DFT results

According to scalar-relativistic PBE0, an isolated pair of neutral P and Te atoms (lowest electronic state found, relative to the separate atoms) (remark: not checked against measurements) has a pair interaction energy at an interatomic distance of 1.2 Å of 61.34 eV, a pair interaction energy at an interatomic distance of 1.3 Å of 40.93 eV, a pair interaction energy at an interatomic distance of 1.4 Å of 26.37 eV, a pair interaction energy at an interatomic distance of 1.5 Å of 16.06 eV, a pair interaction energy at an interatomic distance of 1.6 Å of 8.908 eV and a pair interaction energy at an interatomic distance of 1.8 Å of 0.886 eV.
At the r2SCAN level, the 90° Shockley partial dislocation in cubic gallium antimonide (No. 216) (Burgers vector 1/6⟨112⟩, line along ⟨110⟩, glide plane (111), core structure: glide set, with the double-period reconstruction, dipole array with cores 21 Å apart) (remark: not checked against measurements) shows a length of the shortest gallium-antimony bond at the Ga core of 2.61 Å, a max. Ga-Sb bond length, Ga core of 2.79 Å, a shortest Ga-Ga bond length at the Ga core of 2.49 Å and a largest Ga–Ga bond distance at the Ga core of 2.50 Å.